Crystal  System  Functional  Remark  Result
[Ti(H₃SiO₄)(OH)(H₂O)₄]²⁺(aq) ⇌ [Ti(H₃SiO₄)(OH)₂(H₂O)₃]⁺(aq) + H⁺(aq)  ligand, in any protonation state: silicate  ωB97M-V/SMD//B3LYP-D4 with no outer waters and a literature proton hydration energy  this method missed its lab check; the method's mean absolute error on like measurements is 4.1 log units  acidity constant pK_a at 25 °C -7.8; standard molar Gibbs energy of reaction at 25 °C -44.5 kJ/mol
[Pd(OH)₂(H₂O)₄]²⁺(aq) ⇌ [Pd(OH)₃(H₂O)₃]⁺(aq) + H⁺(aq)  -  ωB97M-V/C-PCM//B3LYP-D4 with no outer waters and a literature proton hydration energy  the same calculation in ωB97M-V/SMD missed its lab check  acidity constant pK_a at 25 °C -16.4
equilibrium C₇H₅O₃⁻(aq) ⇌ C₇H₄O₃²⁻(aq) + H⁺(aq)  ligand, in any protonation state: salicylate  PBE0-D3(BJ)/SMD//B3LYP-D4 with no outer waters and a literature proton hydration energy  the same calculation in ωB97M-V/SMD missed its lab check; the method's mean absolute error on like measurements is 3.8 log units  acidity constant pK_a at 25 °C 23.1
[Mn(OH)(H₂O)₅]²⁺(aq) ⇌ [Mn(OH)₂(H₂O)₄]⁺(aq) + H⁺(aq)  -  ωB97M-V/SMD//B3LYP-D4 with no outer waters and a literature proton hydration energy  this method missed its lab check; the method's mean absolute error on like measurements is 4.1 log units  acidity constant pK_a at 25 °C -2.1; standard molar Gibbs energy of reaction at 25 °C -12.0 kJ/mol